Computed values

compound; space group; functional; theoretical density [g/cm3]; energy relative to competing phases [meV/atom]; E_coh [eV atom⁻¹]; observed
Ce₂O₃; P-3m1; r2SCAN; 6.92; 25; 6.92; density 6.86 g/cm³ (hexagonal, 298 K)